DFT results

- WReS2Se2 (P-6m2): DFT-PBEsol (remark: doubtful: it includes the strain energy of another functional's geometry) E$_{form}$ -0.46 eV per atom
- rhombohedral SbScAl$_{2}$O$_{6}$ (R3): DFT-PBEsol E$_{form}$ -2.67 eV per atom